Crystal, Space group, Theory, Result
YCr3Co4O12 (yttrium chromium cobalt oxide), "Im-3, no. 204", r2SCAN, largest atomic spin magnetic moment 2.970 Bohr magnetons
Cd4Se2STe, "Pmm2, no. 25", r2SCAN+D3(BJ), computed band gap 0.83 eV